DFT results

Crystal & Space group & Case & Method & Remark & Result \\
\hline
corundum-type In₂O₃ & R3̄c, no. 167 & As replacing In, sublattice concentration 1/12 & HSE06 hybrid DFT & - & substitution energy 2.81 eV \\
cadmium tin oxide CdSnO₃ & R3c, no. 161 & (112̄0) slab, 8.3 Å thin film & GAM & - & electron affinity 5.44 eV \\
copper zinc oxide Cu₅ZnO₈ & F4̄3m, no. 216 & neutral Cu vacancy (4-fold site), 28-atom supercell, referenced to the pure elements & r2SCAN+D4 & doubtful: it includes the strain energy of another functional's geometry & defect formation energy 3.33 eV \\
FePt3Ni8 & P2/m & neutral Fe-on-Pt antisite (next to 2 Fe and 10 Ni), 24-atom cell, from the pure elements & r2SCAN meta-GGA & - & defect formation energy 0.42 eV \\
strontium gallium arsenide Sr₃Ga₂As₄ & C2/c, no. 15 & - & r2SCAN meta-GGA & - & volume 27.1 Å³/atom \\
cesium calcium manganese fluoride Cs₂CaMnF₆ & Fm3̄m, no. 225 & O replacing F, sublattice concentration 1/18 & DFT (PBEsol) & - & substitution energy 1.83 eV \\
Au-Sn-Bi compound Au₄Sn₂Bi₃ & C2/m, no. 12 & (001) slab, 8.1 Å thin film & r2SCAN+SOC & doubtful: it includes the strain energy of another functional's geometry & surface energy 0.31 J/m2 \\
iridium boride IrB & Cmcm, no. 63 & - & DFT (PBEsol) & - & density of states within about 0.2 eV of the Fermi level 0.117 states/eV per atom \\
FeSi-type RuSi & P213 & Lu substituting for Ru, 1 in 16 & DFT-LDA & doubtful: it includes the strain energy of another functional's geometry & substitution energy 0.84 eV \\
RbScHgF6 & P312 & O substituting for F, 16.7% O & r2SCAN meta-GGA & - & net spin moment of the cell 1 μB; largest spin moment on one atom 0.876 μB \\
RbBrF & I4/mmm, no. 139 & - & HSE06 hybrid DFT & - & volume 27.6 Å³/atom \\
Y-V-Al compound YV₂Al₄ & I4/mmm, no. 139 & - & r2SCAN meta-GGA & - & calculated band gap 0.00 eV \\